Simulation summary

| compound | symmetry | case | functional | remark | result |
|---|---|---|---|---|---|
| ordered GeSe0.25S0.75 | P-1 | C interstitial (C_i), ordered alloy, elemental reference states for all atomic chemical potentials | rev-vdW-DF2 with HSE06 band edges | a lower state may be missing; not checked against measurements | defect formation energy at mid-gap 2.78 eV; lowest-formation-energy charge state at midgap -2 e |
| O4SiZr | I41/amd | substitutional Ta on the Zr site (TaZr), each chemical potential set to the energy per atom of the pure element | HSE06 | a hybrid suits this metal reservoir poorly; not checked against measurements | defect formation energy at mid-gap 2.23 eV; lowest-formation-energy charge state at midgap 1 e; formation energy E_f of the defect with charge +1 for a Fermi level at the top of the valence band -1.00 eV; formation energy E_f of the defect with charge 0 for a Fermi level at the top of the valence band 3.73 eV; formation energy E_f of the defect with charge -1 for a Fermi level at the top of the valence band 10.03 eV |
| LiNbO3-type LiO3Ta | - | substitutional Ce on the Ta site (CeTa), each chemical potential set to the energy per atom of the pure element | HSE06 | a hybrid suits this metal reservoir poorly; not checked against measurements | defect formation energy at mid-gap 0.58 eV; lowest-formation-energy charge state at midgap -1 e; formation energy E_f of the defect with charge +3 for a Fermi level at the top of the valence band -1.49 eV; formation energy E_f of the defect with charge +1 for a Fermi level at the top of the valence band 0.82 eV; formation energy E_f of the defect with charge -1 for a Fermi level at the top of the valence band 3.29 eV; formation energy E_f of the defect with charge -2 for a Fermi level at the top of the valence band 7.43 eV |
| As2Se3 | C2/m | substitutional B on the Se site (BSe), 4i Wyckoff site, 3 As neighbours, mean distance 2.64 Å, chemical potentials set to the elemental phases | r2SCAN+rVV10 with HSE06 band edges | a lower state may be missing; not checked against measurements | defect formation energy at mid-gap 1.71 eV; lowest-formation-energy charge state at midgap 1 e |
| wurtzite CdS | P63mc | Li interstitial (Li_i), each chemical potential set to the energy per atom of the pure element | r2SCAN+rVV10 with HSE06 band edges | a lower state may be missing; not checked against measurements | defect formation energy at mid-gap -1.56 eV; lowest-formation-energy charge state at midgap 1 e |
| trigonal Te | P3121 | Co interstitial (Co_i), each chemical potential set to the energy per atom of the pure element | rev-vdW-DF2 with HSE06 band edges | an unsure finite-size correction; a lower state may be missing; not checked against measurements | defect formation energy at mid-gap 0.94 eV; lowest-formation-energy charge state at midgap 0.00 e |
| Ge4Se3S | P-1 | Si on Se's site, an ordered alloy, on the 2i site with 3 Ge neighbours at a mean 2.57 Å, with the pure elements as reservoirs | HSE06 | not checked against measurements | defect formation energy at mid-gap 2.36 eV; lowest-formation-energy charge state at midgap -2 e; formation energy E_f of the defect with charge +4 for a Fermi level at the top of the valence band 1.73 eV; formation energy E_f of the defect with charge +2 for a Fermi level at the top of the valence band 2.00 eV; formation energy E_f of the defect with charge 0 for a Fermi level at the top of the valence band 2.64 eV; formation energy E_f of the defect with charge -1 for a Fermi level at the top of the valence band 3.23 eV |
| Al8SbAs7 | F-43m | P on Al's site, an ordered alloy, on the 16e site with 3 As + 1 Sb neighbours at a mean 2.49 Å, with the pure elements as reservoirs | r2SCAN with HSE06 band edges | not checked against measurements | defect formation energy at mid-gap 2.52 eV; lowest-formation-energy charge state at midgap 1 e |
| zinc-blende AlP | F-43m | Ca on Al's site, with the pure elements as reservoirs | HSE06 | not checked against measurements | defect formation energy at mid-gap 1.33 eV; lowest-formation-energy charge state at midgap -1 e; formation energy E_f of the defect with charge +1 for a Fermi level at the top of the valence band 1.70 eV; formation energy E_f of the defect with charge 0 for a Fermi level at the top of the valence band 1.91 eV; formation energy E_f of the defect with charge -1 for a Fermi level at the top of the valence band 2.48 eV |
| Al2MgO4 spinel | Fd-3m | substitutional Br on the O site (BrO), each chemical potential set to the energy per atom of the pure element | rev-vdW-DF2 with HSE06 band edges | not converged with the cell's size; not checked against measurements | defect formation energy at mid-gap 5.89 eV; lowest-formation-energy charge state at midgap 1 e |
| ordered Hf0.5Zr0.5O2 | Cmmm | substitutional Li on the Hf site (LiHf), each chemical potential set to the energy per atom of the pure element | r2SCAN with HSE06 band edges | not checked against measurements | defect formation energy at mid-gap 6.86 eV; lowest-formation-energy charge state at midgap -3 e |
| cubic TeZn | - | substitutional Ca on the Zn site (CaZn), each chemical potential set to the energy per atom of the pure element | r2SCAN+rVV10 with HSE06 band edges | not checked against measurements | defect formation energy at mid-gap -1.32 eV; lowest-formation-energy charge state at midgap 0.00 e |